Computed values

ScInB [P-3m1] was studied in r²SCAN, where its net moment equals 0.12 μB/atom. Within r²SCAN+rVV10, ordered SrMg$_{2}$Sb$_{0.5}$As$_{1.5}$ [No. 164] is found to have a net moment of 0.00 μB/atom. Within r²SCAN+rVV10, ordered In$_{0.8}$Ga$_{0.2}$Te [No. 8] is found to have a net moment of 0.00 μB/atom. Within HSE06, Lu$_{2}$O$_{3}$ (lutetia) [No. 167] is found to have a net moment of 0.00 μB/atom. ordered GaSb$_{0.75}$As$_{0.25}$ [No. 215] was studied in r²SCAN+rVV10, where its net moment equals 0.00 μB/atom. anti-Th3P4-type La$_{4}$Sb$_{3}$ was studied in r²SCAN+rVV10, where its net moment equals 0.00 μB/atom. Within r²SCAN, As2 Ga4 Ni5 [No. 71] is found to have a net moment of 0.00 μB/atom. Li2SrCdAs2 [P-3m1] was studied in r²SCAN+rVV10, where its net moment equals 0.00 μB/atom. Within HSE06+D3, Mg5Te4Se [R-3m] is found to have a net moment of 0.00 μB/atom. Ba1 Ga1 O6 Ra1 Ta1 [No. 216] was studied in r²SCAN, where its net moment equals 0.00 μB/atom. Within r²SCAN+rVV10, F2 H1 K1 O6 Te2 [No. 2] is found to have a net moment of 0.00 μB/atom. Within r²SCAN, Bi2 C2 K2 O13 Rb2 Si2 [No. 5] is found to have a net moment of 0.00 μB/atom.